Calculated properties

Formula; Case; Method; Remark; Lower-bound estimate of the decadic logarithm of the uptake-rate ratio of oxidised Co to SiO2 at 150 °C; Lower-bound estimate of the decadic logarithm of the uptake-rate ratio of oxidised Co to SiO2 at 250 °C; Lower-bound estimate of the decadic logarithm of the uptake-rate ratio of oxidised Co to SiO2 at 350 °C; Upper estimate of the log10 relative uptake rate, surface-oxidized Co versus SiO2, at 150 °C; Upper estimate of the log10 relative uptake rate, surface-oxidized Co versus SiO2, at 250 °C; Upper estimate of the log10 relative uptake rate, surface-oxidized Co versus SiO2, at 350 °C
wurtzite CoO(0001) bearing 5.7 bridging OH per square nanometre as a stand-in for cobalt's native oxide, against amorphous SiO2 bearing 4.1 OH per square nanometre; initial uptake of (1,3-cyclohexadiene)(p-cymene)ruthenium with no inhibitor, precursor partial pressure 10 Pa; transition-state theory on HSE06-D3(BJ)//r²SCAN+rVV10 (no better than guessing on published processes); "r2SCAN+rVV10 missed its lab check on sticking probabilities; first steps on ideal surfaces, not a film's selectivity; one patch of a glass that a learned potential made; the limits are for a further step that takes 1 s or no time; the slab has a lower form; this approach missed its lab check on selectivity; uptake on SiO2 may be too low; uptake on oxidised Co is rough"; -9.2; -6.7; -5.1; -2.0; 1.7; 4.0